dicalcium cuprate (Ca2CuO3) in Immm; r²SCAN+D3 (remark: in its own antiferromagnetic order); magnetic moment: 0.0 μB per atom
Ge3La5 in P63/mcm; BLYP; magnetic moment: 0.0 μB per atom